compound	symmetry	case	functional	result
ZrPt2Se4Te2	P3m1, trigonal	-	DFT-LDA	DOS within ~0.2 eV of EF 0.279 states/eV per atom
rock-salt CrC	-	+1.6% biaxial strain in (110), no Poisson relaxation	r2SCAN meta-GGA	DOS within ~0.2 eV of EF 0.441 states/eV per atom; mean carrier speed at the Fermi energy 2.645 10⁵ m/s; spin polarisation near the Fermi level 74.16 %; largest single-site spin moment (m_max) 2.087 Bohr magnetons; strain energy Es 7.757 meV per atom; mean biaxial stress (tension positive) 8.771 GPa
FeCo4Ga3	P4/mmm, tetragonal	-	HSE06 hybrid DFT	DOS within ~0.2 eV of EF 0.373 states/eV per atom; spin polarisation near the Fermi level -38.86 %; largest single-site spin moment (m_max) 3.295 Bohr magnetons
ScPt5Si	P4/mmm, tetragonal	-	HISS	DOS within ~0.2 eV of EF 0.216 states/eV per atom
BaPtAuIn	R3m, rhombohedral	-	HSE06 hybrid DFT	DOS within ~0.2 eV of EF 0.414 states/eV per atom; mean carrier speed at the Fermi energy 7.404 10⁵ m/s
CuAl	P6/mmm	-	r²SCAN+D3(BJ)-ATM	DOS within ~0.2 eV of EF 0.265 states/eV per atom
Mo2TiSi3	Amm2, orthorhombic	uniaxially strained by +0.75% along [010]	MS-PBEl	DOS within ~0.2 eV of EF 0.147 states/eV per atom; strain energy Es 0.735 meV per atom; uniaxial stress σ (positive in tension) 2.385 GPa
PdPt5	C2/m, monoclinic	-	HSE06 hybrid DFT	DOS within ~0.2 eV of EF 1.292 states/eV per atom
V4N	Cmmm	-	MS-PBEl	DOS within ~0.2 eV of EF 0.522 states/eV per atom
B2 CoHf	Pm-3m, cubic	lattice fixed to that of CoIn	r²SCAN+SOC	DOS within ~0.2 eV of EF 0.413 states/eV per atom; largest single-site spin moment (m_max) 1.340 Bohr magnetons; maximum absolute local orbital moment 0.057 Bohr magnetons
La3CoSn	Pm-3m, cubic	(111)-plane biaxial strain: -0.8%	HISS+SOC	DOS within ~0.2 eV of EF 0.572 states/eV per atom; strain energy Es 1.398 meV per atom; mean biaxial stress (tension positive) -0.954 GPa
LuNi2Si2	I4/mmm	+2% uniaxial strain along [100]	HSE03+SOC	DOS within ~0.2 eV of EF 0.419 states/eV per atom; strain energy Es 3.217 meV per atom; uniaxial stress σ (positive in tension) 3.728 GPa
Ni3Sb	Pm-3m, cubic	-	GW (G₀W₀@PBEsol)	DOS within ~0.2 eV of EF 1.023 states/eV per atom; mean carrier speed at the Fermi energy 2.382 10⁵ m/s
CdLaPt2Al2	P-3m1, trigonal	-	DFT-LDA	DOS within ~0.2 eV of EF 0.506 states/eV per atom
SrAg2GeSi	I4mm, tetragonal	-	r²SCAN+D3(BJ)	DOS within ~0.2 eV of EF 0.287 states/eV per atom
RuSi	Cmcm, orthorhombic	-	DFT (PBEsol)	DOS within ~0.2 eV of EF 0.798 states/eV per atom; mean carrier speed at the Fermi energy 4.152 10⁵ m/s; intraband plasma frequency ωp (isotropic average) 6.086 eV; orientation-averaged ρλ product 7.774 10⁻¹⁶ Ω m²
Hf4N3	I4/mmm, tetragonal	lattice fixed to that of Nb4N3	DFT-LDA	DOS within ~0.2 eV of EF 0.450 states/eV per atom
Sc2Ga	I4/mmm, tetragonal	-	HSE06 hybrid DFT	DOS within ~0.2 eV of EF 0.703 states/eV per atom; mean carrier speed at the Fermi energy 3.669 10⁵ m/s; polycrystalline shear modulus in the Voigt-Reuss-Hill approximation 46.73 GPa; VRH-averaged elastic modulus E 115.3 GPa; c11 127.3 GPa; c12 23.89 GPa
Ti3MoCu2	P-3m1, trigonal	-	SCAN+rVV10	DOS within ~0.2 eV of EF 1.048 states/eV per atom
Ca3MgO	Pm-3m, cubic	-	LDA+SOC	DOS within ~0.2 eV of EF 0.626 states/eV per atom
Ba2SrIn	P4/mmm, tetragonal	-	mBEEF	DOS within ~0.2 eV of EF 0.769 states/eV per atom; mean carrier speed at the Fermi energy 3.095 10⁵ m/s
WRu3Si4	R3, rhombohedral	+2.25% shear, axes [11-20] and [1-100]	optB88-vdW	DOS within ~0.2 eV of EF 0.582 states/eV per atom
CuAu	Pmma, orthorhombic	-	r2SCAN meta-GGA	DOS within ~0.2 eV of EF 0.267 states/eV per atom; mean carrier speed at the Fermi energy 10.86 10⁵ m/s
LuTe	P-6m2, hexagonal	lattice fixed to that of ZrTe	r2SCAN meta-GGA	DOS within ~0.2 eV of EF 0.904 states/eV per atom; mean carrier speed at the Fermi energy 4.036 10⁵ m/s